tetragonal SrRh$_2$Sn$_2$ (space group P4/nmm, #129) by r2SCAN+rVV10, with independent particles -> imaginary part of the film's refractive index at 193 nm 1.47, film refractive index at 193 nm 1.67
trigonal BaMg$_5$Bi$_4$ (space group P-3m1, #164) by r2SCAN with the gap of HSE06, with independent particles -> imaginary part of the film's refractive index at 193 nm 2.00, film refractive index at 193 nm 0.72
Mn2V3O8 (space group C2/m) by r2SCAN+U with the gap of HSE06, with independent particles -> imaginary part of the film's refractive index at 193 nm 0.98, film refractive index at 193 nm 2.26
rhombohedral Ho$_2$Tm$_2$Co$_3$ (space group R-3m, #166) by r2SCAN, with independent particles -> imaginary part of the film's refractive index at 193 nm 2.09, film refractive index at 193 nm 1.36, thickness for OD 3 at 193 nm 53 nm
monoclinic Y$_3$NiSn$_3$ (space group C2/m, #12) by r2SCAN, with independent particles -> imaginary part of the film's refractive index at 193 nm 2.28, film refractive index at 193 nm 1.37
cubic YCu$_3$Ru$_4$O$_{12}$ (space group Im-3, #204) by r2SCAN, with independent particles -> imaginary part of the film's refractive index at 193 nm 0.97, film refractive index at 193 nm 2.06
tetragonal Dy$_2$CO (space group I4$_1$/amd, #141) by r2SCAN, with independent particles -> imaginary part of the film's refractive index at 193 nm 1.08, film refractive index at 193 nm 2.06
hexagonal CaGdPd$_2$As$_2$ (space group P6$_3$/mmc, #194) by r2SCAN, with independent particles -> imaginary part of the film's refractive index at 193 nm 1.58, film refractive index at 193 nm 1.64, thickness for OD 3 at 193 nm 68 nm